PdPt2Rh [P4/mmm]; HSE06; bulk modulus B 249 GPa